rhombohedral CaLaSe₂ in R-3m, No. 166 | PBEsol | elastic Debye temperature 284.7 K
tetragonal Fr₂NbSeICl₄ in I4mm, No. 107 | PBEsol | elastic Debye temperature 105.9 K | hole mass (harmonic mean over directions) 0.932 m_e
tetragonal La₂PtAg in P4/mmm, No. 123 | PBEsol | elastic Debye temperature 131.6 K
orthorhombic BeSnPAs in I2₁2₁2₁, No. 24 | LDA | elastic Debye temperature 384.1 K
tetragonal BaCu₂AlS₄ in I-42m, No. 121 | PBEsol | elastic Debye temperature 282.7 K
monoclinic ordered In₀.₇₅Al₀.₂₅As₀.₇₅Sb₀.₂₅ in Pm, No. 6 | SOGGA | elastic Debye temperature 241.5 K
CrAlGa3 in R-3m | SevenNet-0 (machine-learned potential) | elastic Debye temperature 347.9 K
monoclinic YInSi₂O₇ in C2, No. 5 | SevenNet-0+D3(BJ) (machine-learned potential) | elastic Debye temperature 506.0 K
Y2PtPd in Fm-3m | PBEsol | elastic Debye temperature 242.7 K
monoclinic Sn₅GeSiC in Pm, No. 6 | PET-OMAD-S (machine-learned potential) | elastic Debye temperature 219.1 K
tetragonal LuAg₂GaS₄ in I-4, No. 82 | HSE12s | elastic Debye temperature 197.3 K
Ca2AuN in R3m | PBEsol | elastic Debye temperature 277.3 K
KLiBeTe2 in P3m1 | HSE06 | elastic Debye temperature 218.1 K
rhombohedral Sc₄In₂GaN₇ in R3m, No. 160 | PBEsol | elastic Debye temperature 656.6 K
NbPtSi in Pnma | PBEsol | elastic Debye temperature 383.4 K
HfIn2Zn in I-4m2 | HSE06 | elastic Debye temperature 271.3 K
hexagonal Mo₂SnC in P-6m2, No. 187 | HSE06 | elastic Debye temperature 465.6 K
Hf2WIn in P4/mmm | HISS | elastic Debye temperature 275.7 K
orthorhombic ordered In₀.₆Ga₀.₄As in Imm2, No. 44 | PET-MAD-S 1.6 (machine-learned potential) | elastic Debye temperature 265.3 K
rhombohedral Zr₂CP in R-3m, No. 166 | PBEsol | elastic Debye temperature 585.3 K
tetragonal Ga₃BN₂P₂ in P-4m2, No. 115 | PBEsol | elastic Debye temperature 609.3 K
monoclinic BeZnS₂ in Cm, No. 8 | PET-MAD-S 1.6+D3(BJ) (machine-learned potential) | elastic Debye temperature 487.9 K
triclinic Pt₃Se₂S₆ in P1, No. 1 | MACE-MPA-0 (machine-learned potential) | elastic Debye temperature 282.7 K
NbPdSi in Pnma | PBEsol | elastic Debye temperature 445.5 K
cubic V₃CrRu₄ in Im-3m, No. 229 | PET-OMat-S (machine-learned potential) | elastic Debye temperature 403.7 K
tetragonal V₂In in I4/mmm, No. 139 | HSE06 | elastic Debye temperature 467.2 K
hexagonal FrLuTe₂ in P6₃/mmc, No. 194 | HISS | elastic Debye temperature 157.6 K
tetragonal Li₂TlAlSe₄ in I-4, No. 82 | PBEsol | elastic Debye temperature 197.2 K
monoclinic MgCu₂SnOSe₃ in Cm, No. 8 | PBEsol | elastic Debye temperature 236.5 K
trigonal ordered Cd₀.₅Mg₀.₅S₀.₂₅Se₀.₇₅ in P3m1, No. 156 | LDA | elastic Debye temperature 216.9 K
Na2ZnGeSeS3 in Cm | PBEsol | elastic Debye temperature 244.9 K
NbPt2Ni in I-4m2 | PBEsol | elastic Debye temperature 354.2 K